DFT results

| Crystal | Space group | System | Method | Remark | Result |
|---|---|---|---|---|---|
| palladium monosilicide (PdSi) | Pmmn | (001) slab, 10.0 Å thick | r2SCAN+rVV10 | - | D(E) averaged from about 0.2 eV below to about 0.2 eV above E<sub>F</sub> 0.199 states/eV per atom |
| cobalt aluminide (CoAl) | R-3m | (10-10) slab, 3.9 Å thick | PBEsol | - | D(E) averaged from about 0.2 eV below to about 0.2 eV above E<sub>F</sub> 1.050 states/eV per atom; spin polarization P close to the Fermi level -46.38 %; max. atomic spin moment m<sub>s</sub> 1.329 Bohr magnetons |
| antifluorite Mg2Sn | Fm-3m | - | PBE+D3(BJ) | doubtful | D(E) averaged from about 0.2 eV below to about 0.2 eV above E<sub>F</sub> 0.089 states/eV per atom |
| HfSeTe | P3m1 | 2D sheet, 3L | LDA+SOC | - | D(E) averaged from about 0.2 eV below to about 0.2 eV above E<sub>F</sub> 0.252 states/eV per atom |
| Si<sub>3</sub>GeSn<sub>2</sub> | Imm2 | - | optB86b-vdW | - | D(E) averaged from about 0.2 eV below to about 0.2 eV above E<sub>F</sub> 0.070 states/eV per atom |
| L10 MnGa | P4/mmm | (110) surface, 9.6 Å film | PBE+rVV10L | - | D(E) averaged from about 0.2 eV below to about 0.2 eV above E<sub>F</sub> 0.681 states/eV per atom; spin polarization P close to the Fermi level -15.24 %; max. atomic spin moment m<sub>s</sub> 3.241 Bohr magnetons |
| TiCd | P4/nmm | (100) surface, 5.7 Å film | PBE | - | D(E) averaged from about 0.2 eV below to about 0.2 eV above E<sub>F</sub> 1.227 states/eV per atom |
| CuAuSn | I4/mmm | - | PBEsol | - | D(E) averaged from about 0.2 eV below to about 0.2 eV above E<sub>F</sub> 0.299 states/eV per atom |
| MoCo<sub>2</sub>B<sub>4</sub> | Immm | - | r²SCAN | - | D(E) averaged from about 0.2 eV below to about 0.2 eV above E<sub>F</sub> 0.257 states/eV per atom |
| magnesium metal (Mg) | R-3m | - | LDA (VWN) | - | D(E) averaged from about 0.2 eV below to about 0.2 eV above E<sub>F</sub> 0.404 states/eV per atom |
| AuCu<sub>2</sub> | P-3m1 | (11-20) slab, 5.4 Å thick | PBE+D3(BJ) | - | D(E) averaged from about 0.2 eV below to about 0.2 eV above E<sub>F</sub> 0.365 states/eV per atom |
| SnCuS<sub>2</sub> | P4mm | 2D sheet, 2L | rev-vdW-DF2 | doubtful: the k-mesh, or the interpolation on it, may be too coarse | D(E) averaged from about 0.2 eV below to about 0.2 eV above E<sub>F</sub> 0.399 states/eV per atom |